binary-encounter-Bethe (BEB) theory on Hartree-Fock orbitals with an ωB97M-V threshold predicts that gaseous AsCl2(NHtBu) (name: (tert-butylamino)dichloroarsine) (remark: not checked against measurements) has an electron-impact ionization rate coefficient (Maxwellian electrons, kT = 2 eV) of 4.1e-16 m³/s, an electron-impact ionization rate coefficient (Maxwellian electrons, kT = 3 eV) of 3.7e-15 m³/s, an electron-impact ionization rate coefficient (Maxwellian electrons, kT = 5 eV) of 2.6e-14 m³/s and an electron-impact ionization rate coefficient (Maxwellian electrons, kT = 10 eV) of 1.4e-13 m³/s.

scalar-relativistic MP2 gives an isolated pair of neutral Se and Hg atoms (lowest electronic state found, spin-unrestricted) (remark: unlike r2SCAN's) a net number of unpaired spins (0.6 Å apart) of 2 and a net number of unpaired spins (2.4 Å apart) of 0.00.

harmonic transition-state theory on optB88-vdW//rev-vdW-DF2 gives cyclo[C(CHCH)CHCHCHCH](ads) + O(ads) → cyclo[C(CHC)CHCHCHCH](ads) + OH(ads) on Ir(111) (remark: the same calculation in rev-vdW-DF2 missed its lab check on barriers) a log10 of the forward rate constant in s⁻¹ (200 °C, per site at unit coverages) of -0.5, a log10 of the forward rate constant in s⁻¹ (300 °C, per site at unit coverages) of 1.9, a log10 of the forward rate constant in s⁻¹ (400 °C, per site at unit coverages) of 3.6 and a log10 of the backward rate constant in s⁻¹ (300 °C, per site at unit coverages) of 4.7.

rev-vdW-DF2//r2SCAN+rVV10 predicts that the reaction SiHCl(g) → SiHCl* (addition to dangling bonds; the Si atom bridges the two sites) at two neighbouring rebonded atoms at a step's foot (bare Si and bare Si) on otherwise H-terminated Si(001)-(2×1) with rebonded SB steps (4.73 nm² surface cell) (remark: not checked against measurements; its electronic state is in doubt; one of the step's bonds has already formed) has an adsorption energy before reaction (negative if bound) of -1.99 eV.

optB88-vdW//rev-vdW-DF2 predicts that the C2H4 adsorbate on Ru(0001) (remark: the same calculation in rev-vdW-DF2 missed its lab check) has an adsorption energy (negative if bound) of -1.28 eV and a formation energy (against CH4(g) and H2(g)) of 1.04 eV.

RPBE//rev-vdW-DF2 predicts that the CH2C(O)CHC(CH)O adsorbate on Mo(321) (remark: the same calculation in rev-vdW-DF2 missed its lab check) has a formation energy (against CH4(g), H2O(g) and H2(g)) of 5.23 eV.

r2SCAN+SOC predicts that Ir3Li [Imm2] (structure optimized with r2SCAN, axes chosen so that b > c > a) has a product ρλ of resistivity and mean free path (constant mean free path, along a) of 5.84 ×10⁻¹⁶ Ω m², a product ρλ of resistivity and mean free path (constant mean free path, along b) of 12.2 ×10⁻¹⁶ Ω m², a product ρλ of resistivity and mean free path (constant mean free path, along c) of 9.96 ×10⁻¹⁶ Ω m² and a product ρλ of resistivity and mean free path (constant mean free path, from the conductivity's mean over directions) of 8.48 ×10⁻¹⁶ Ω m².

transition-state theory on ωB97M-V//PBE0-D3(BJ) predicts that the gas-phase reaction Hf(NMe2)3(OEt) → HfH(NMe2)3 + MeCHO (remark: not checked against measurements; the saddle lies below the separated products; a lower saddle may have been missed) has a log10 of the high-pressure rate constant in s⁻¹ (200 °C) of -10.3, a log10 of the high-pressure rate constant in s⁻¹ (300 °C) of -6.2 and a log10 of the high-pressure rate constant in s⁻¹ (400 °C) of -3.4.